- atomic Cl on the bare (-111) surface of monoclinic ZrO2, coverage 0.75 per nm²: r2SCAN+rVV10 substrate deformation energy E_def,sub 2.09 eV, interaction energy between the deformed adsorbate and the deformed surface -3.78 eV, non-local dispersion part of the adsorption energy -0.20 eV, zero-point energy change upon adsorption (ΔZPE) 0.03 eV, maximum harmonic frequency of the adsorbate 292 cm⁻¹
- gaseous MoCl(CO)4, name: tetracarbonylchloromolybdenum: B2GP-PLYP-D3(BJ)//ωB97X-D3(BJ) (remark: not checked against measurements) vertical ionisation energy (VIE) 8.56 eV, vertical electron affinity 3.31 eV, adiabatic electron affinity (AEA) 3.71 eV, vertical detachment energy of the anion 4.05 eV